r2SCAN meta-GGA run on Si at the Σ11 (113) symmetric tilt boundary about [1-10] in fcc Ir, substitutional solute on the Ir site, 2.72 atoms nm⁻² finished: min. Si-Ir interatomic distance, d_min = 2.44 Å, Bader charge on the silicon solute = 1.13 e, Δδn (normal expansion, relative to clean GB) = -0.05 Å